At the r2SCAN molecular dynamics level, the recoil ejection of Ti from the surface of initially bare TiN(100), then modified (N replaced by 2 O: 5.6 per nm²) (kick along the outward normal to the Ti atom, which has 1 Ti-N and 4 Ti-O bonds to the surface and is outermost, 0.71 nm² cell at 0 K) (remark: not checked against measurements; the free atom's calculated spin isn't the real one's) shows an outward kinetic energy left to the Ti once it has escaped (estimated after a recoil of 14.67 eV) of 0.35 eV.